Simulation summary

compound	symmetry	system	method	result
GeIn₄STe₆	P3̄m1, no. 164	biaxial ε∥ = -3%, (0001) plane	rev-vdW-DF2	DOS near EF (about ±0.4 eV) 0.384 states/eV per atom; ΔE vs. the undeformed cell 9.989 meV/atom; mean in-plane stress σ∥ (positive = tensile) -1.822 GPa
CoPd₅	P6̄2m, no. 189	parallel (FM) spin order	LDA	DOS near EF (about ±0.4 eV) 1.407 states/eV per atom; spin polarisation near the Fermi level -49.83 %; largest on-site spin moment 2.208 Bohr magnetons